Computed values

[DFT (r2SCAN)] monoclinic Li2CeBiSe4 in P2/m, no. 10: 4p-projected electron count per Se site in the occupied bands = 4.8, mean energy of the filled selenium 4p states measured from the valence band edge = -2.87 eV
[DFT (r2SCAN)] Ca6N3H2 in C2/m: 2p-projected electron count per N site in the occupied bands = 4.9, mean energy of the filled nitrogen 2p states measured from the valence band edge = -1.29 eV, 1s-projected electron count per H site in the occupied bands = 1.6, mean energy of the filled hydrogen 1s states measured from the valence band edge = -3.87 eV
[DFT (r2SCAN)] rhombohedral CsTeF6 in R-3m, no. 166: 5p-projected electron count per Cs site in the occupied bands = 6.0, mean energy of the filled cesium 5p states measured from the valence band edge = -6.82 eV, 5s-projected electron count per Te site in the occupied bands = 1.3, mean energy of the filled tellurium 5s states measured from the valence band edge = -9.28 eV, 5p-projected electron count per Te site in the occupied bands = 1.2, mean energy of the filled tellurium 5p states measured from the valence band edge = -7.45 eV
[r2SCAN+U] Na3NiF6 in P21/c: 3d-projected electron count per Ni site in the occupied bands = 7.9, mean energy of the filled nickel 3d states measured from the valence band edge = -3.22 eV, 2p-projected electron count per F site in the occupied bands = 5.7, mean energy of the filled fluorine 2p states measured from the valence band edge = -2.53 eV
[DFT (r2SCAN)] rhombohedral Y6ZrO12 in R-3, no. 148: 4d-projected electron count per Y site in the occupied bands = 1.2, mean energy of the filled yttrium 4d states measured from the valence band edge = -2.24 eV, 4d-projected electron count per Zr site in the occupied bands = 1.7, mean energy of the filled zirconium 4d states measured from the valence band edge = -2.66 eV, 2p-projected electron count per O site in the occupied bands = 4.9, mean energy of the filled oxygen 2p states measured from the valence band edge = -1.66 eV
[r2SCAN+rVV10] tetragonal LaCeAg2Sb4 in P4mm, no. 99: 4f-projected electron count per Ce site in the occupied bands = 1.2, cerium 4f band centre (filled states only, Fermi level at zero) = -0.35 eV, 4d-projected electron count per Ag site in the occupied bands = 9.8, silver 4d band centre (filled states only, Fermi level at zero) = -4.83 eV, 5s-projected electron count per Sb site in the occupied bands = 1.6, antimony 5s band centre (filled states only, Fermi level at zero) = -9.16 eV
[r2SCAN+rVV10] monoclinic FePd2Se6 in C2/m, no. 12: 3d-projected electron count per Fe site in the occupied bands = 6.4, iron 3d band centre (filled states only, Fermi level at zero) = -3.28 eV, 4d-projected electron count per Pd site in the occupied bands = 8.7, palladium 4d band centre (filled states only, Fermi level at zero) = -4.21 eV, 4p-projected electron count per Se site in the occupied bands = 4.3, selenium 4p band centre (filled states only, Fermi level at zero) = -3.35 eV
[DFT (r2SCAN)] Ce3Ir2B2N3 in I4/mmm: 2p-projected electron count per B site in the occupied bands = 2.2, boron 2p band centre (filled states only, Fermi level at zero) = -4.91 eV, 2p-projected electron count per N site in the occupied bands = 3.9, nitrogen 2p band centre (filled states only, Fermi level at zero) = -3.48 eV
[r2SCAN+U] La7AgMn8O23 in Pm: 4d-projected electron count per Ag site in the occupied bands = 9.9, silver 4d band centre (filled states only, Fermi level at zero) = -3.13 eV, 5d-projected electron count per La site in the occupied bands = 1.2, lanthanum 5d band centre (filled states only, Fermi level at zero) = -4.34 eV, 4f-projected electron count per La site in the occupied bands = 0.2, lanthanum 4f band centre (filled states only, Fermi level at zero) = -3.39 eV
[DFT (r2SCAN)] cubic Ca8N5 in F-43m, no. 216: 2p-projected electron count per N site in the occupied bands = 4.8, mean energy of the filled nitrogen 2p states measured from the valence band edge = -0.94 eV
[r2SCAN+U] monoclinic YVO3 in P21/c, no. 14: 4d-projected electron count per Y site in the occupied bands = 1.2, mean energy of the filled yttrium 4d states measured from the valence band edge = -4.68 eV, 3d-projected electron count per V site in the occupied bands = 3.1, mean energy of the filled vanadium 3d states measured from the valence band edge = -2.45 eV, 2p-projected electron count per O site in the occupied bands = 5.0, mean energy of the filled oxygen 2p states measured from the valence band edge = -4.17 eV
[DFT (r2SCAN)] rhombohedral Sr4BiO6 in R-3c, no. 167: 6s-projected electron count per Bi site in the occupied bands = 1.4, mean energy of the filled bismuth 6s states measured from the valence band edge = -9.47 eV, 6p-projected electron count per Bi site in the occupied bands = 1.3, mean energy of the filled bismuth 6p states measured from the valence band edge = -4.81 eV, 2p-projected electron count per O site in the occupied bands = 5.2, mean energy of the filled oxygen 2p states measured from the valence band edge = -2.96 eV
[DFT (r2SCAN)] triclinic KF5 in P-1, no. 2: 3p-projected electron count per K site in the occupied bands = 6.0, mean energy of the filled potassium 3p states measured from the valence band edge = -9.57 eV, 2p-projected electron count per F site in the occupied bands = 5.1, mean energy of the filled fluorine 2p states measured from the valence band edge = -2.26 eV
[r2SCAN+rVV10] monoclinic Ba8As3P2 in P2/m, no. 10: 5p-projected electron count per Ba site in the occupied bands = 6.0, mean energy of the filled barium 5p states measured from the valence band edge = -13.79 eV, 4s-projected electron count per As site in the occupied bands = 1.8, mean energy of the filled arsenic 4s states measured from the valence band edge = -9.34 eV, 4p-projected electron count per As site in the occupied bands = 5.0, mean energy of the filled arsenic 4p states measured from the valence band edge = -1.40 eV